Calculated properties

Formula	Space group	System	Functional	Remark	Result
TiPd₂Ag₄	C2/m, #12	at 10 GPa	DFT-PBEsol	-	DOS near E_F (about ±0.2 eV) 0.461 states/eV per atom
Cu3Au-type VPt₃	-	-	SevenNet-0 (machine-learned potential)	-	shear modulus (VRH average) 60.54 GPa; VRH-averaged elastic modulus E 168.4 GPa; C11 311.7 GPa; C12 228.8 GPa; C44 78.01 GPa; ν_VRH 0.391
Co8BC3	C2/m	spins ferromagnetic	DFT-PBEsol	doubtful	magnetic moment 0.06 μ_B/atom
TaFeAs	P-62m	-	PET-OMat-S (machine-learned potential)	-	formation enthalpy -0.31 eV atom⁻¹
CoVAl	I4mm, #107	-	DFT-r2SCAN	-	DOS near E_F (about ±0.2 eV) 0.923 states/eV per atom; mean carrier speed at the Fermi energy 2.117 10⁵ m/s
Mg2Cd3AuCu2	C222	-	DFT-r2SCAN	-	cell volume per atom 17.3 Å^3/atom
PdPt₄Ni₃	I4/mmm, #139	-	DFT-PBEsol	-	wavenumber of the lowest-lying optical phonon at the Brillouin zone centre (negative if imaginary) 82.91 cm^-1
Mg₂Ni₂Al	Immm, #71	shear strain of +4.5% between the [001] and [100] directions	DFT (LDA)	-	DOS near E_F (about ±0.2 eV) 0.434 states/eV per atom
C₁₆H₁₁IS	P1, #1	-	HSE06+D3	-	ρ 1.752 g/cc; nearest-neighbor distance averaged over all atoms 1.202 Å; lattice parameter a 4.121 Å; lattice parameter b 7.434 Å; unit cell dimension c 11.51 Å; average distance from the S site to its first coordination shell 1.633 Å
Co₆Mg₃Al₂Si	Immm, #71	-	DFT-HSE06	-	cell volume per atom 11.6 Å^3/atom
HfZr₂GeO₈	Cmmm, #65	-	MACE-MPA-0 (machine-learned potential)	-	cell volume per atom 12.3 Å^3/atom
LaHfSbO₆	P312, #149	(112̄0) plane strained biaxially by -0.5%	DFT-r2SCAN	-	cell volume per atom 14.3 Å^3/atom